DFT results

AsCl4Cs [P21/c] by r2SCAN -> formation energy from the elements -1.31 eV/atom
Ba3GaN3 [P63/m] by r2SCAN -> ρ_calc 5.43 g/cc, energy above the convex hull of competing phases -10 meV/atom, cohesive energy of the solid 4.03 eV/atom
RbGe3As3 [Pnma] by r2SCAN -> bulk modulus 15 GPa
Ba3FeTa2O9 [P-3m1] by HSE06 -> theoretical VBM–CBM gap 2.27 eV
BeHg2MgO4 [I-42m] by r2SCAN -> magnetic moment 0.00 μB/atom
AlGeRe [I4mm] by HSE06 with spin-orbit coupling where it matters, over all directions -> electron band mass 0.37 m_0
AgCuGeHgSe4 [I-4] by HSE06 -> theoretical minimum direct band gap 0.42 eV, theoretical band gap in the presence of spin-orbit coupling 0.34 eV
KS4SiY [P21] by r2SCAN -> ρ_calc 2.72 g/cc, energy above the convex hull of competing phases -37 meV/atom, cohesive energy of the solid 4.70 eV/atom
AgInSeTe [I212121] by r2SCAN+rVV10 -> bulk modulus 48 GPa
LaMnO6SbSr [Pc] by r2SCAN -> ρ_calc 6.28 g/cc, energy above the convex hull of competing phases 33 meV/atom, cohesive energy of the solid 5.48 eV/atom
AsS2Sb2 [C2/m], carriers: electrons by HSE06 -> min[E_CB2(k) − E_CB1(k)] for k near the CBM (HSE06, up to 5 eV) 0.42 eV
O5Sc6 [C2/m] by r2SCAN -> Drude plasma frequency calculated with r2SCAN 3.14 eV, electrical resistivity of a square nanowire 8 nm wide at 300 K (r2SCAN) 92.0 μΩ cm, phonon-limited electrical resistivity at 77 K from the Ziman formula 8.08 μΩ cm, Drude relaxation time at 300 K (r2SCAN) 5.8 fs, temperature coefficient of the phonon-limited resistivity at 300 K in r2SCAN 0.406 % per K, resistivity anisotropy ρ_max/ρ_min (r2SCAN) 1.40
PtSe2 [P-3m1] by r2SCAN -> shear modulus of elasticity 19 GPa, tensile modulus 48 GPa
Ca(N3)2 [Fddd], (113) surface by r2SCAN -> surface energy 0.32 J m-2
Ag2STe [Cmc21] by r2SCAN+rVV10 -> formation energy from the elements -0.01 eV/atom
Heusler Co2FeSi (331) surface by r2SCAN -> vacuum work function 4.37 eV
ScCrTeO6 [P321] by r2SCAN (remark: the magnetic order is undecided) -> magnetic moment 0.11 μB/atom
Cs2ORb4 [I4/mmm] by r2SCAN, from the optical spectrum -> Drude plasma energy ħω_p 2.01 eV
BeMgS2 [I-42d] by r2SCAN+rVV10 -> shear modulus of elasticity 36 GPa, tensile modulus 92 GPa
Al2InN3 [P63mc], temperature: 300 by r2SCAN -> max. principal κL (300 K, BTE, r2SCAN) 114.94 W/(m·K), r2SCAN-BTE orientationally averaged lattice thermal conductivity at 300 K in the isotopically pure limit 93.96 W/(m·K), 4-phonon to total scattering rate ratio for heat-carrying modes (phonon BTE, r2SCAN, 300 K) 5.0 %, r2SCAN BTE mean free path Λ50 at 50% thermal conductivity accumulation at 300 K 202.5 nm, phononic thermal conductivity κph parallel to the crystallographic a axis at 300 K from the BTE at the r2SCAN level 114.94 W/(m·K), κ_lat,b (300 K, BTE, r2SCAN) 114.94 W/(m·K)
wurtzite-kesterite Ag2S4SiZn by derived from AMSET without the carriers' screening of phonons (r2SCAN's bands fitted to HSE06's, with spin-orbit coupling), and from the phonons' Boltzmann equation (r2SCAN) -> figure of merit zT at 600 K and optimal hole doping, with κl scaled from its 300 K value 0.475
ilmenite-type CuVO3 [R-3] by AMSET without the carriers' screening of phonons (r2SCAN's bands fitted to HSE06's, with spin-orbit coupling) -> relative contribution of polar optical phonons to hole scattering in the pure crystal at 300 K 72 %, AMSET p-type PF_best/PF_worst at 300 K and the optimal doping for the best axis 1.3, doping-optimised p-type AMSET power factor along the most favourable axis at 300 K 11.2 μW/(cm K²), p-type conductivity at p = 10¹⁹ cm⁻³ and 300 K (AMSET) 4 S/cm, μp from AMSET at 300 K and 10¹⁹ holes/cm³ 3 cm2/V·s
In3AlP4 [I-42m], carriers: holes, per-atom: 0.1 by r2SCAN -> superconducting Tc at 0.1 holes/atom (r2SCAN) 0.0 K, superconducting critical temperature Tc at a hole doping of 0.1 per atom (anisotropic theory, r2SCAN) 0.0 K, EPC constant λ at a p-type doping level of 0.1 holes/atom (r2SCAN) 0.30, ω_log (r2SCAN, 0.1 holes/atom) 16.6 meV
kesterite Cu2Se4SnZn [I-4] by r2SCAN -> shear modulus of elasticity 27 GPa, tensile modulus 71 GPa